Formula, Space group, Case, Theory, Remark, Result
tetragonal Al₇AgLa₂, No. 99, "V_{La}⁰ center (next to 16 Al), 40-atom supercell, referenced to the pure elements", LAK, doubtful: it includes the strain energy of another functional's geometry, E_f 3.75 eV
tetragonal Al₈Rh, No. 139, "(101) surface, 10.7 Å thick layer", DFT (PBEsol), -, density of states within about 0.2 eV of the Fermi energy 0.403 states/eV per atom
trigonal Pb₆S₃Se₂Te, No. 164, "Se_{S}⁰ center (site 2 of 2), 36-atom supercell, referenced to the pure elements", DFT (PBEsol), -, E_f 0.05 eV
tetragonal CuRb₂F₅, No. 123, "V_{F}⁰ center (5-fold site), 32-site supercell", HISS, doubtful, theoretical widest DOS gap near the Fermi level E_F 2.720 eV